With TASK, we obtain for interstitial hydrogen near the HfSiO4/Si(001) heterointerface (0.6 Å into the Si from interface 1, the upper (001) face of Si against HfSiO4, bonded to 1 O at charge +1, bonded to 2 Hf at charge -1) (remark: one site in one model; its depth differs with its charge; the same calculation in HSE06 missed its lab check) a transition level above valence band of Si (+1/-1) of 0.68 eV.